Calculated properties

crystal  symmetry  system  experimental value  theory  remark  result
Cd4O2TeSe  I-4  -  -  DFT-HSE06  -  calculated Eg 0.68 eV
ZnTe (zinc telluride)  P6422, #181  Zn-site Ni, 1 out of 12  -  r²SCAN+rVV10  -  energy of substitution 1.35 eV
Nb-Ta-Al compound Nb2Ta3Al  R-3m, #166  -  -  DFT-PBEsol  -  cell volume per atom 17.8 Å^3/atom
MgAg2GeTe4  I-42m, #121  neutral Mg antisite on the Ag site, 32-atom supercell, referenced to the pure elements  -  DFT-HSE06  doubtful: it includes the strain energy of another functional's geometry  formation energy E_f -0.86 eV
Ir-Pd-Sn compound Ir2PdSn4  R-3m, #166  Sn-site Pb (6-fold site), 1 out of 16  -  PET-OMat-S (machine-learned potential)  -  energy of substitution 0.64 eV
Pd-Au-Bi compound Pd3Au4Bi  I4/mmm, #139  neutral vacancy on the Au sublattice, supercell of 32 atoms  -  SOGGA  -  near-Fermi-level density of states (DOS, window half-width ≈ 0.4 eV) 0.537 states/eV per atom
MgCd2STe2  Cm, #8  Cd-site Hg (site 3 of 4), 1 out of 12  -  DFT-HSE06  -  a-axis length 16.40 angstrom; b 4.465 angstrom; lattice parameter c 10.62 angstrom; avg. dopant–NN distance (4 neighbors) 2.809 angstrom; ΔV_atom/V_atom 0.006 %
In2Al2P3As  P3m1, #156  Al-site Si (next to 1 As and 3 P), 1 out of 8  -  DFT-HSE06  doubtful  calculated largest eigenvalue gap in the neighborhood of the Fermi level 0.670 eV; M_tot per cell 0.500 μ_B; max. atomic spin moment ms 0.075 μ_B
(010) imiterite Ag2HgS2 surface  -  film 3.9 angstroms in thickness  -  DFT-PBEsol  -  EA 4.11 eV
Ca-Mg-Zn-Al compound Ca2MgZn4Al3  P-4m2, #115  neutral Ca antisite on the Al site (5-fold site), supercell of 30 atoms  -  DFT-r2SCAN  -  near-Fermi-level density of states (DOS, window half-width ≈ 0.4 eV) 0.418 states/eV per atom
Sc-Mn-Pt compound ScMnPt2  P4/mmm, #123  Mn-site Mo, 1 out of 8  -  PBEsol+DMFT  -  highest long-lived on-site d-electron moment in the paramagnetic (PM) phase 3.787 μ_B; largest instantaneous d-shell magnetic moment 3.901 μ_B
(110) cubic Rb3Bi surface  -  film 15.8 angstroms in thickness  -  HISS+SOC  doubtful: it includes the strain energy of another functional's geometry  surface energy σ 0.20 J m-2
TiMnFeAl  F-43m  Pb substituting for Al, 1 in 8  -  r²SCAN+rVV10  doubtful  near-Fermi-level density of states (DOS, window half-width ≈ 0.4 eV) 0.562 states/eV per atom; electron spin polarization in an energy window around EF -12.46 %; M_tot per cell 33.65 μ_B; max. atomic spin moment ms 3.397 μ_B
rhombohedral InSe  -  -  band gap = 1.25 eV (γ, single crystal, 298 K, PL peak energy, exfoliated multilayer flake about 20 nm thick, photoluminescence)  HSE06+D3(BJ)  -  calculated largest eigenvalue gap in the neighborhood of the Fermi level 1.134 eV; calculated energy gap between occupied and unoccupied states 1.134 eV
V3C2Si  P63/mmc  -  -  DFT-HSE06  -  near-Fermi-level density of states (DOS, window half-width ≈ 0.4 eV) 0.501 states/eV per atom
ZrTi3Zn8  P3m1  neutral Ti vacancy (next to 1 Ti, 12 Zn and 3 Zr), 36-atom cell  -  DFT-PBEsol  -  near-Fermi-level density of states (DOS, window half-width ≈ 0.4 eV) 0.734 states/eV per atom; electron spin polarization in an energy window around EF -11.21 %; M_tot per cell 10.31 μ_B; max. atomic spin moment ms 1.016 μ_B
Co-Pd compound Co3Pd  I4/mmm, #139  -  -  TM  -  near-Fermi-level density of states (DOS, window half-width ≈ 0.2 eV) 0.900 states/eV per atom; average electron speed at the Fermi level 3.332 10⁵ m/s; electron spin polarization in an energy window around EF -69.46 %; max. atomic spin moment ms 1.876 μ_B
In4N2AsSb  Pmm2, #25  As-site S, 1 out of 4  -  DFT-HSE06  doubtful: it includes the strain energy of another functional's geometry  energy of substitution -0.99 eV
Al2Te5 (aluminum telluride)  C2/m, #12  free-standing 2D crystal, 2-layer-thick film  -  HISS+SOC  -  calculated Eg 1.76 eV
RbLiBr2 (rubidium lithium bromide)  Immm, #71  (100) slab, film 10.7 angstroms in thickness  -  DFT-HSE06  -  calculated Eg 5.02 eV
Rh-Cu-Ga compound RhCu3Ga3  P63/m, #176  (0001) slab, film 8.2 angstroms in thickness  -  DFT-HSE06  -  calculated Eg 0.00 eV
Ca-Pd-Ag compound Ca3PdAg2  P4/mmm, #123  Pd-site Pt, 1 out of 4  -  DFT-HSE06  -  energy of substitution -0.40 eV
Zr2NiCu  P21/m  (001) surface, 5.9 Å film  -  DFT-PBEsol  -  calculated Eg 0.00 eV
Fr2RbNbTe4 (francium rubidium niobium telluride)  I-42m, #121  (100) slab, film 18.4 angstroms in thickness  -  HSEsol  doubtful: the cells may differ in a second way, such as a distortion that only some of them made, so their differences needn't come from the stated change  EA 3.40 eV
Ta2Nb4C3N3  P-3m1, #164  N-site S (next to 6 Ta), 1 out of 12  -  DFT-HSE06  -  near-Fermi-level density of states (DOS, window half-width ≈ 0.4 eV) 0.252 states/eV per atom
Fe-Ni-Al compound Fe2Ni3Al3  Amm2, #38  -  -  DFT (LDA)  doubtful  E_form -0.47 eV atom⁻¹
WSiGe  P3212, #153  -  -  DFT-r2SCAN  -  K0 211 GPa
Co-Ni compound CoNi2  P-3m1, #164  (0001) slab, film 6.0 angstroms in thickness  -  PET-OMat-S (machine-learned potential)  -  surface energy σ 1.91 J m-2
ZnIn6SiN8  P-42m, #111  Si-site Sb, 1 out of 4  -  DFT-HSE06  doubtful: the moment doesn't fit the electron count, so bands are partly filled on this k-mesh  calculated largest eigenvalue gap in the neighborhood of the Fermi level 0.564 eV; calculated energy gap between occupied and unoccupied states 0.000 eV; M_tot per cell 0.502 μ_B; max. atomic spin moment ms 0.025 μ_B
Ti5S4 (titanium sulfide)  I4/m, #87  (110) slab, film 13.2 angstroms in thickness  -  DFT-r2SCAN  -  surface energy σ 0.68 J m-2
AuAg2In  P-3m1  neutral In-on-Au antisite, 36-atom cell  -  DFT-r2SCAN  -  average outward breathing displacement of the defect's nearest neighbours 0.023 angstrom; greatest distance moved by any host atom 0.027 angstrom
BeAg2SnSe4 (beryllium silver tin selenide)  I-4, #82  -  -  r²SCAN+rVV10  doubtful: it includes the strain energy of another functional's geometry  E_form -0.43 eV atom⁻¹